monoclinic Hf₂Ni₇ (C2/m, No. 12)
functional: r²SCAN
CIELAB lightness L*: 81
color coordinate a*: 1
CIE b*: 6
chroma C*: 6

orthorhombic PtCuSb (Cmce, No. 64)
functional: r²SCAN
CIELAB lightness L*: 82
color coordinate a*: 1
CIE b*: 6
chroma C*: 6

Y3P2Te (P63/mmc)
functional: r2SCAN+rVV10
CIELAB lightness L*: 59
color coordinate a*: 2
CIE b*: -6
chroma C*: 6

orthorhombic Pd₃PtZn₄ (Pmmm, No. 47)
functional: r²SCAN
CIELAB lightness L*: 79
color coordinate a*: 3
CIE b*: 7
chroma C*: 8

orthorhombic Hf₃Zr₂Rh₃ (Immm, No. 71)
functional: r²SCAN
CIELAB lightness L*: 80
color coordinate a*: 1
CIE b*: 10
chroma C*: 10

monoclinic ordered Ga₀.₇Al₀.₃ (C2/m, No. 12)
functional: r²SCAN
CIELAB lightness L*: 98
color coordinate a*: 0.00
CIE b*: 0.00
chroma C*: 0.00

monoclinic Sc₆Se₅S (C2/m, No. 12)
functional: r²SCAN
CIELAB lightness L*: 72
color coordinate a*: -1
CIE b*: 46
chroma C*: 46

HfAu3 (Pmmn)
functional: r²SCAN
CIELAB lightness L*: 76
color coordinate a*: 1
CIE b*: 4
chroma C*: 4